First-principles data

We ran RPBE on Bi migration in bulk fcc Ir (remark: the same calculation in r2SCAN missed its lab check) and found that its energy of Bi in the substitutional position above its ground-state configuration there is 0.00 eV and its energy of the Bi_Ir–V_Ir pair relative to the most stable Bi state there is 0.71 eV.